Calculated properties

With PBEsol + non-self-consistent spin-orbit coupling on rescaled r2SCAN geometries, we obtain for an isolated [110] nanowire with a diameter of 0.56 nm, made of cubic PtAl2 [Fm-3m] (6 atoms per repeat, as Al4Pt2, 300 K, current along the wire) (remark: not checked against measurements; partly reconstructed from the ideal cut) a G_ball of 3.21 G₀, an area-normalized ballistic conductance of 1.01 ×10¹⁵ S/m², a ballistic conductance per unit area normalised by its bulk value of 1.18 and an electrical conductivity normalized to the bulk value for the same constant relaxation time of 0.779.
With PBEsol on rescaled r2SCAN geometries, we obtain for an isolated [010] nanowire with a diameter of 1.05 nm, made of orthorhombic Ni2Si [Pnma] (30 atoms per repeat, as Ni20Si10, 300 K, current along the wire) (remark: not checked against measurements; functionals differ widely on its moments; its moments gain little, and may vanish with more k-points) a G_ball of 6.68 G₀, an area-normalized ballistic conductance of 0.600 ×10¹⁵ S/m², a ballistic conductance per unit area normalised by its bulk value of 0.909 and an electrical conductivity normalized to the bulk value for the same constant relaxation time of 0.553.